Calculated properties

tetragonal Ti2TaRu3 (#123)
functional: r²SCAN
shear modulus: 109 GPa
Young's modulus: 284 GPa
Poisson ratio: 0.30
density: 10.8 g/cm³
hydrostatic bulk modulus: 241 GPa
universal anisotropy index: 0.12

tetragonal EuZnCl4 (#88)
functional: r2SCAN+rVV10
energy above hull: 9 meV/atom
cohesive energy: 3.69 eV/atom
density: 4.07 g/cm³